Calculated properties

Q: What does ωB97M(2)//PBE0-D3(BJ) give for the gas-phase reaction CoCl2(CO) → CoCl2 + CO (remark: this method missed its lab check; a ground state's spin is unsure)?
A: The bond dissociation enthalpy at 298 K is 40.5 kJ/mol.

Q: What does r2SCAN-D4//PBE0-D3(BJ) give for the gas-phase reaction GaMe2(SiCl3) → GaMe2 + SiCl3 (remark: not checked against measurements)?
A: The bond dissociation enthalpy at 298 K is 279.8 kJ/mol.

Q: What does PBE0-D3(BJ) give for the gas-phase reaction ZnCl2(NH3) → ZnCl2 + NH3 (remark: not checked against measurements)?
A: The bond dissociation enthalpy at 298 K is 84.4 kJ/mol and the reaction entropy at 298 K and 1 bar is 98 J/(mol K).

Q: What does ωB97M(2)//PBE0-D3(BJ) give for the gas-phase reaction Mo(NtBu)2(StBu)2 → Mo(NtBu)2(StBu) + StBu (remark: not checked against measurements)?
A: The bond dissociation enthalpy at 298 K is 346.3 kJ/mol.

Q: What does r2SCAN-D4//PBE0-D3(BJ) give for the gas-phase reaction GaMe2(OiPr) → GaMe(OiPr) + Me (remark: not checked against measurements)?
A: The bond dissociation enthalpy at 298 K is 287.3 kJ/mol.

Q: What does PBE0-D3(BJ) give for the gas-phase reaction GeH2Me2 → GeHMe2 + H?
A: The bond dissociation enthalpy at 298 K is 343.6 kJ/mol and the reaction entropy at 298 K and 1 bar is 125 J/(mol K).

Q: What does ωB97M(2)//PBE0-D3(BJ) give for the gas-phase reaction In(dmamp)3 → In(dmamp)2 + dmamp (dmamp: 1-dimethylamino-2-methyl-2-propoxo) (remark: not checked against measurements)?
A: The bond dissociation enthalpy at 298 K is 365.2 kJ/mol.

Task: estimate the PBE0-D3(BJ) result for the gas-phase reaction In(acnac) → In + acnac (acnac: 4-methylamino-3-penten-2-onato) (remark: not checked against measurements; spin-orbit coupling is treated only roughly).
Answer: bond dissociation enthalpy at 298 K 337.1 kJ/mol and reaction entropy at 298 K and 1 bar 144 J/(mol K)

Task: estimate the r2SCAN-D4//PBE0-D3(BJ) result for the gas-phase reaction SeCl(OEt) → SeCl + OEt (remark: not checked against measurements).
Answer: bond dissociation enthalpy at 298 K 215.2 kJ/mol

Task: estimate the ωB97M(2)//PBE0-D3(BJ) result for the gas-phase reaction AuMe3(PEt3) → AuMe3 + PEt3 (remark: this method missed its lab check).
Answer: bond dissociation enthalpy at 298 K 192.5 kJ/mol

Task: estimate the PBE0-D3(BJ) result for the gas-phase reaction Cu(acac)(OH2) → Cu(acac) + H2O (acac: acetylacetonato) (remark: this method missed its lab check).
Answer: bond dissociation enthalpy at 298 K 65.5 kJ/mol and reaction entropy at 298 K and 1 bar 125 J/(mol K)

Task: estimate the ωB97M(2)//PBE0-D3(BJ) result for the gas-phase reaction Mo(PhEt)(CO)3 → Mo(CO)3 + PhEt (PhEt: ethylbenzene) (remark: not checked against measurements).
Answer: bond dissociation enthalpy at 298 K 303.7 kJ/mol

Task: estimate the ωB97M-V//PBE0-D3(BJ) result for the gas-phase reaction InMe2(tBu) → InMe2 + tBu (remark: not checked against measurements).
Answer: bond dissociation enthalpy at 298 K 216.1 kJ/mol, Gibbs energy of reaction at 298 K and 1 bar 164 kJ/mol, Gibbs energy of reaction at 500 K and 1 bar 127 kJ/mol and Gibbs energy of reaction at 700 K and 1 bar 91 kJ/mol

Task: estimate the ωB97M-V//PBE0-D3(BJ) result for the gas-phase reaction TeH(OtBu) → TeH + OtBu (remark: not checked against measurements; spin-orbit coupling is treated only roughly).
Answer: bond dissociation enthalpy at 298 K 200.1 kJ/mol, Gibbs energy of reaction at 298 K and 1 bar 155 kJ/mol, Gibbs energy of reaction at 500 K and 1 bar 125 kJ/mol and Gibbs energy of reaction at 700 K and 1 bar 94 kJ/mol

Q: What does ωB97M(2)//PBE0-D3(BJ) give for the gas-phase reaction Te(SiH3)Cl → TeCl + SiH3 (remark: spin-orbit coupling is treated only roughly)?
A: The bond dissociation enthalpy at 298 K is 251.0 kJ/mol.

Q: What does ωB97M(2)//PBE0-D3(BJ) give for the gas-phase reaction Ga(OH) → Ga + OH (remark: not checked against measurements)?
A: The bond dissociation enthalpy at 298 K is 460.8 kJ/mol.